According to r²SCAN, Ti5Ni3 (P4/mmm) (+2.4% biaxial strain in the (001) plane) has an average volume per atom of 14.4 Å³/atom.